crystal & space group & case & functional & remark & result & experiment \\
\hline
LaIrSi3 & I4mm & (100) surface, 8.6 Å film & PBEsol+SOC & - & theoretical band gap 0.00 eV & bulk LaIrSi3 (I4mm): band gap = 0 eV (a metal, no gap) \\
Ca3P2O8 & R-3m & - & r²SCAN & doubtful & hole mass (harmonic mean over directions) 2.061 m_e & - \\